| formula | functional | remark | reaction energy with each species adsorbed separately [eV] |
|---|---|---|---|
| reaction Mo(C6H6)2* → Mo(cyclo[CCHCHCHCHCH])(C6H6)* + H* on Mo(110) | optB88-vdW//rev-vdW-DF2 | this method puts whole depositions too far uphill | -3.44 |
| surface reaction CH<sub>3</sub>C(CH)OH_ads → CH<sub>2</sub>C(CH)OH_ads + H_ads on single-crystal Ru(0001) | RPBE//rev-vdW-DF2 | not checked against measurements | -0.06 |